DFT results

When the vapor-phase conversion of Sn(CH$_3$)$_2$Cl$_2$ and Al(CH$_3$)$_3$ into Sn(CH$_3$)$_3$Cl and Al(CH$_3$)$_2$Cl by exchange of ligands is calculated with ωB97X-D3(BJ), the reaction entropy at 298 K and 1 bar is 2.2 J/(mol K) and the zero-point contribution to the reaction enthalpy is 3.3 kJ/mol.